Calculated properties

PBEsol on r2SCAN+rVV10 geometries run on a free-standing (100) film of 6 cation layers cut from polar orthorhombic (Pca21) HfO2, polar axis c, with 3 H2O taken up on each face per 25 Å² cell (remark: not checked against measurements) finished: ΔE vs. bulk m-phase (P21/c) and free H2O at 0 K = -94.9 meV per cation, bulk energy of the parent phase with respect to monoclinic P21/c bulk = 60.0 meV per cation
HSE06 on r2SCAN+rVV10 geometries run on a free-standing (110) film of 4 cation layers cut from tetragonal (P42/nmc) Hf0.5Zr0.5O2, indexed on a 3.6 × 3.6 × 5.2 Å cell, Hf and Zr in alternate planes, with 2 H2O taken up on each face per 26 Å² cell (remark: not checked against measurements) finished: ΔE vs. bulk m-phase (P21/c) and free H2O at 0 K = 72.8 meV per cation, bulk energy of the parent phase with respect to monoclinic P21/c bulk = 124.8 meV per cation